When Fe7Ir (space group P4/mmm) is calculated with r2SCAN meta-GGA, the colour CIELAB (L*) is 79, the colour CIELAB (a*) is 0.00, the colour CIELAB (b*) is 5 and the colour CIELAB (C*) is 5.
When Hf3Ag2 (space group I4/mmm) is calculated with r2SCAN meta-GGA, the colour CIELAB (L*) is 79, the colour CIELAB (a*) is 2, the colour CIELAB (b*) is 3 and the colour CIELAB (C*) is 4.
We ran r2SCAN meta-GGA on Ir<sub>5</sub>La<sub>2</sub>Ni<sub>5</sub> (space group Pmmm, no. 47) and found that its colour CIELAB (L*) is 85, its colour CIELAB (a*) is 0.00, its colour CIELAB (b*) is 2 and its colour CIELAB (C*) is 2.
We ran r2SCAN meta-GGA on Ni<sub>6</sub>Si<sub>2</sub>Tm<sub>3</sub> (space group Im-3m, no. 229) and found that its colour CIELAB (L*) is 85, its colour CIELAB (a*) is -4, its colour CIELAB (b*) is 12 and its colour CIELAB (C*) is 13.